DFT results

Q: What does DFT-LDA give for the (110) surface of thortveitite (Sc2Si2O7) (C2/m) (5.0 Å film)?
A: The surface energy γ is 1.3 J/m^2.